Relaxed structures from a DFT study of the gas-phase ligand exchange RuHCl(CO)3 + AlH3 → RuH2(CO)3 + AlH2Cl

They can include metastable forms and fragments. Learned potentials proposed many of the starting structures.

The products' complex (1 Al, 3 C, 1 Cl, 4 H, 3 O and 1 Ru atoms, singlet), relaxed in ωB97X-D3(BJ):
13
pbc="F F F"
Ru -0.064 0.336 -0.365
C -0.849 -0.862 -1.68
O -1.362 -1.522 -2.446
C 0.328 1.726 0.95
O 0.495 2.56 1.698
C 1.22 1.046 -1.637
O 1.969 1.462 -2.382
Cl 0.338 -0.861 3.352
H -1.17 1.389 -0.902
Al -0.12 -1.416 1.37
H -1.299 -0.163 0.685
H 1.122 -0.806 0.245
H -0.608 -2.889 1.111

An intermediate (1 Al, 3 C, 1 Cl, 4 H, 3 O and 1 Ru atoms, singlet), relaxed in ωB97X-D3(BJ):
13
pbc="F F F"
Ru -0.006 0.364 0.416
C 1.278 1.496 -0.525
O 1.968 2.196 -1.088
C 0.733 0.798 2.153
O 1.148 1.078 3.172
C -1.569 -0.517 1.187
O -2.516 -0.973 1.608
Cl 1.275 -1.786 0.019
H -0.887 1.671 0.487
Al -0.076 -1.334 -1.686
H -1.304 -2.328 -1.715
H 0.749 -0.879 -2.955
H -0.796 0.214 -1.073

The reactants' complex (1 Al, 3 C, 1 Cl, 4 H, 3 O and 1 Ru atoms, singlet), relaxed in ωB97X-D3(BJ):
13
pbc="F F F"
Ru 0.058 -0.128 0.428
C -0.398 -1.98 -0.04
O -0.704 -3.041 -0.279
C 1.736 -0.66 1.287
O 2.704 -0.967 1.787
C 0.254 1.743 0.988
O 0.323 2.815 1.339
Cl -1.057 -0.511 2.52
H 0.918 0.11 -0.982
Al -0.661 0.618 -1.817
H -0.627 2.162 -2.149
H -1.456 0.313 -0.206
H -1.09 -0.475 -2.876
